Task: estimate the DFT-PBEsol result for Cr5Pb [Cmmm] (remark: doubtful).
Answer: volumetric mass density 9.616 g cm⁻³, nearest-neighbor distance averaged over all atoms 2.458 angstrom, cell length a 4.275 angstrom, length of lattice vector b 12.48 angstrom, unit-cell edge length c 3.023 angstrom and average distance from the Cr site to the atoms in its nearest-neighbour shell 2.678 angstrom

Q: What does DFT-r2SCAN give for NaKCd2As2 [P4mm]?
A: The volumetric mass density is 4.676 g cm⁻³, the nearest-neighbor distance averaged over all atoms is 2.955 angstrom, the cell length a is 4.488 angstrom, the unit-cell edge length c is 7.701 angstrom and the mean bond length between the Na site and its 9 nearest neighbours is 3.368 angstrom.